{"compound": "clean Si(001)-2x1 with its in-plane lattice constant changed by −1.5%", "system": "reaction SiH4(g) → SiH3* + H* (dissociative adsorption) at the two atoms of one dimer (bare Si and bare Si), periodic surface cell, 2.29 nm²", "method": "r2SCAN+rVV10", "length of the new Si-Si bond in the product [Å]": 2.34, "length of the new H-Si bond in the product [Å]": 1.49}
{"compound": "4H-SiC(0001), with one H on each top Si atom", "system": "reaction Si-H* + Si2Cl6 → Si-Si(SiCl3)Cl2* + HCl (ligand exchange on a hydrogen-ended surface; SiCl3 = trichlorosilyl), slab area 0.98 nm² per cell", "method": "r2SCAN+rVV10", "remark": "on the hexagonally stacked one of this polytype's two terraces", "length of the new Si-Si bond in the product [Å]": 2.52}